Ba3Os2C4 [#65] / r²SCAN / highest magnetic moment on any atom 0.08 μ_B / magnetic polarization J 0.00 T / magnitude of the spin polarization at the Fermi level 0.00 %
CaSc2GaZrN5 [P3m1] / r²SCAN / formation energy -1.63 eV atom⁻¹
MgCuZn3 [#194] / r²SCAN / mean atomic volume 16.9 A^3/atom
BiSc3O6 [#7] / r²SCAN+rVV10 / mass per unit volume 5.92 g/cm^3 / signed distance to the hull of all other phases (positive above) 42 meV per atom / cohesive energy E_c 6.46 eV atom⁻¹
Ca2Ag2SiO5 [#125] / r²SCAN / mean atomic volume 14.1 A^3/atom
ThPt3B2 [Cmmm], no spin / r²SCAN / formation energy -0.52 eV atom⁻¹
NiAs-type MgTe [P63/mmc], (20-21) surface / r²SCAN+rVV10 (remark: perhaps lowered by a distortion) / surface energy 0.13 J m-2
LaHfFe2 [P2/m] / r²SCAN / formation energy -0.15 eV atom⁻¹
Na5PI2 [R-3m], (10-14) surface / r²SCAN / E_vac − E_VBM 2.79 eV
Te2SO3 [#4] / r²SCAN+rVV10 / mean atomic volume 19.1 A^3/atom
Ir5Bi [#2] / r²SCAN / mean atomic volume 18.3 A^3/atom
Au4ZrO4 [R-3m] / r²SCAN / mean atomic volume 14.4 A^3/atom
MgSiTeO5 [#63] / r²SCAN+rVV10 / mean atomic volume 12.9 A^3/atom
In2Se2S [#9], (110) slab / r²SCAN+rVV10 / surface energy 0.54 J m-2
K3(TeO3)I [P3] / HSE / calculated min. direct gap 5.19 eV / calculated SOC-corrected band gap 4.88 eV
CoGaNbS5 [#11] / r²SCAN+rVV10 / mean atomic volume 19.0 A^3/atom
Cu4SnO4 [#13] / r²SCAN+rVV10 / magnetization M 0.00 μB per atom
Mg2HfAs [P4/nmm] / r²SCAN+rVV10 / formation energy -0.32 eV atom⁻¹
La4SbO4I [#65] / r²SCAN+D4 / mass per unit volume 6.39 g/cm^3 / signed distance to the hull of all other phases (positive above) -50 meV per atom
CaNiScO4 [#14] / r²SCAN+U / mass per unit volume 4.55 g/cm^3 / signed distance to the hull of all other phases (positive above) 40 meV per atom
Li2Mn2GeO5 [#8] / r²SCAN / mean atomic volume 11.6 A^3/atom
RhZn [Pm-3m], no spin / r²SCAN / calculated electronic band gap 0.00 eV
MnGaB [#139] / r²SCAN / mass per unit volume 6.44 g/cm^3 / signed distance to the hull of all other phases (positive above) 265 meV per atom / cohesive energy E_c 4.13 eV atom⁻¹ / DOS at E_F 0.44 per eV per atom
Pd3H2 [Immm] / r²SCAN / magnetization M 0.00 μB per atom